beta-Si3N4 (No. 176), Re-for-Si substitution, total spin moment of 2 μB in the -5 charge state and 1 μB in the -6 charge state by HISS (remark: an unsure charge correction) -> generalised configuration coordinate offset ΔQ between the -5 and -6 charge states 1.50 amu^½ Å, largest atom displacement on changing charge state, -5/-6 0.08 angstrom